Calculated properties

Ga on Zr's site next to Ta on Zr's site in monoclinic ZrO2 [P21/c] (charge -1, spin 1/2, about C1 symmetry, nucleus: Zr with 7 O at 2.04 to 2.28 Å, 3.42 Å from the atom with the most spin) was studied in r²SCAN on HSE06 geometries (remark: not checked against measurements), where its e²qQ/h (⁹¹Zr) equals -22.0 MHz. Within DD-PBE0 on HSE06 geometries, a pair made of a Ti-for-Hf substitution and an Al-for-Zr substitution (Ti_Hf–Al_Zr) in HfZrO4 [No. 7] (polar orthorhombic phase, Hf and Zr in alternate (001) planes, charge -2, spin 1/2, about C1 symmetry, nucleus: Zr with 7 O at 2.05 to 2.23 Å, 3.4 Å from the atom with the most spin) (remark: not checked against measurements) is found to have an e²qQ/h (⁹¹Zr) of -17.6 MHz.